Calculated properties

We ran DFT (PBEsol) on Mo2Sb3 (C2/m) and found that its V/N is 20.6 Å³ per atom. When sulfur-site bismuth in luzonite Cu3AsS4 (1 of 16 replaced) is calculated with r2SCAN+SOC (remark: doubtful: it includes the strain energy of another functional's geometry), the substitution energy E_sub is 1.58 eV.